* Ca4Ga3Mg [P4/mmm, no. 123], neutral vacancy on the Ga sublattice (V_{Ga}) (site 3 of 3), periodic cell with 32 atoms: r2SCAN electronic DOS in a window of about ±0.4 eV centered on the Fermi energy 0.495 states/eV per atom
* Cu3Pd4V [Pmma, no. 51]: r2SCAN electronic DOS in a window of about ±0.4 eV centered on the Fermi energy 0.732 states/eV per atom